With optPBE-vdW, we obtain for a neutral Cr-on-Ir antisite (Cr_Ir) (site 2 of 2) in TiCrIr₆ (P-6m2) (24-atom supercell, referenced to the pure elements) (remark: doubtful: it includes the strain energy of another functional's geometry) a formation energy of 0.36 eV.
With PET-MAD-S 1.6 (machine-learned potential), we obtain for a neutral vacancy on the Sr sublattice (V_Sr) in ordered Sr₀.₅Ca₀.₅IrSi (P4mm) (24-atom supercell, referenced to the pure elements) a formation energy of 2.14 eV.
With LDA, we obtain for a neutral Ti vacancy in a sheet of HfTiSSe3 (36-atom cell, from the pure elements) (remark: doubtful: it includes the strain energy of another functional's geometry) a formation energy of 5.84 eV.
With SCAN+rVV10, we obtain for a neutral vacancy on the In sublattice (V_In) (site 1 of 4) in ordered In₀.₈Al₀.₂P₀.₈Sb₀.₂ (Cm) (30-atom supercell, referenced to the pure elements) (remark: doubtful: it includes the strain energy of another functional's geometry) a formation energy of 4.20 eV.
With PET-OMat-S (machine-learned potential), we obtain for a neutral Si-on-Ta antisite (Si_Ta) in TaSiTe (P4/nmm) (24-atom supercell, referenced to the pure elements) (remark: doubtful: it includes the strain energy of another functional's geometry) a formation energy of 2.62 eV.
Calculations on a neutral vacancy on the N sublattice (V_N) in K₄RuN₆O₁₂ (R-3) (46-atom supercell, referenced to the pure elements) with HSE06 (remark: doubtful: it includes the strain energy of another functional's geometry) yield a formation energy of 1.35 eV.
Calculations on a neutral vacancy on the Sn sublattice (V_Sn) (site 7 of 7) in Sn₇Si₅ (Pm) (24-site supercell, μ_Si at the Si-rich limit) with SevenNet-l3i5 (machine-learned potential) yield a formation energy of 2.53 eV.
With r2SCAN, we obtain for a neutral Ga vacancy (site 2 of 2) in V12AuGa3 (Pmmm) (32-atom cell, from the pure elements) a formation energy of 3.99 eV.
Calculations on a neutral Ar interstitial defect (Arᵢ) in BaNb₅O₈ (P4/m) (28-atom supercell, referenced to the pure elements) with r²SCAN+D3(BJ)-ATM (remark: doubtful: it includes the strain energy of another functional's geometry) yield a formation energy of 6.90 eV.
With PET-OMat-S (machine-learned potential), we obtain for a neutral vacancy on the Ni sublattice (V_Ni) (site 2 of 3) in PdNi₃N (C2/m) (30-atom supercell, referenced to the pure elements) a formation energy of 0.77 eV.
With HSE06, we obtain for a neutral Ti-on-Ta antisite (Ti_Ta) in Ti₃TaWC₅ (R3m) (40-atom supercell, referenced to the pure elements) (remark: doubtful: it includes the strain energy of another functional's geometry) a formation energy of -0.59 eV.
Calculations on a neutral Rh self-interstitial (Rhᵢ) in Sr₂RhPt₃Si₄ (P-4m2) (30-atom supercell, referenced to the pure elements) with AM05 (remark: doubtful: it includes the strain energy of another functional's geometry) yield a formation energy of 1.98 eV.
Calculations on a neutral S-on-Sn antisite (S_Sn) in Sn₃PtS₇Te (R3m) (24-atom supercell, referenced to the pure elements) with r2SCAN yield a formation energy of 2.81 eV.
Calculations on a neutral vacancy on the Ca sublattice (V_Ca) in Ca₃ZrTa₃N₈ (R-3m) (30-atom supercell, referenced to the pure elements) with r2SCAN yield a formation energy of 2.66 eV.
With r²SCAN+SOC, we obtain for a neutral C interstitial defect (Cᵢ) in VWRh₆ (P-6m2) (24-atom supercell, referenced to the pure elements) (remark: doubtful: it includes the strain energy of another functional's geometry) a formation energy of 1.73 eV.
Calculations on a neutral vacancy on the Sc sublattice (V_Sc) (next to 1 B and 5 Cl) in Sc₄BBrCl₄ (C2/m) (30-atom supercell, referenced to the pure elements) with r²SCAN+SOC (remark: doubtful: it includes the strain energy of another functional's geometry) yield a formation energy of 1.73 eV.
With HSE06, we obtain for a neutral vacancy on the Mg sublattice (V_Mg) (site 5 of 5) in Mg₁₅Sc (P-6m2) (48-site supercell, μ_Sc at the Sc-rich limit) (remark: doubtful: it includes the strain energy of another functional's geometry) a formation energy of 0.96 eV.
With PBEsol+D3, we obtain for a neutral Se-on-S antisite (Se_S) (site 1 of 2) in Cd₃Zn₃S₄Se₂ (P1) (36-atom supercell, referenced to the pure elements) (remark: doubtful: it includes the strain energy of another functional's geometry) a formation energy of 0.35 eV.
With r2SCAN, we obtain for a neutral vacancy on the P sublattice (V_P) (site 2 of 3) in Ga₇P₃As₂Sb₂ (Cm) (42-atom supercell, referenced to the pure elements) a formation energy of 2.39 eV.
With r2SCAN, we obtain for a neutral vacancy on the Ge sublattice (V_Ge) (6-fold site) in Ni₆HfGe₄ (P-6m2) (33-atom supercell, referenced to the pure elements) a formation energy of 2.03 eV.
Calculations on a neutral Mn-on-Na antisite (site 3 of 3) in Na2MnSiSe4 (P-4) (32-atom cell, from the pure elements) with HSE06 (remark: doubtful: it includes the strain energy of another functional's geometry) yield a formation energy of 2.18 eV.
With HSE06, we obtain for a neutral B interstitial defect (Bᵢ) in LiBa₃Ta₂O₉ (P-3m1) (30-atom supercell, referenced to the pure elements) (remark: doubtful: it includes the strain energy of another functional's geometry) a formation energy of -5.67 eV.
With SCAN, we obtain for a neutral vacancy on the Ge sublattice (V_Ge) (7-fold site) in Ru₃Ge₇ (Im-3m) (40-site supercell, μ_Ge at the Ge-rich limit) (remark: doubtful: it includes the strain energy of another functional's geometry) a formation energy of 2.35 eV.
With PBEsol, we obtain for a neutral Hf-on-Sc antisite (Hf_Sc) in ScHfPt₆ (P4/mmm) (32-atom supercell, referenced to the pure elements) a formation energy of -0.14 eV.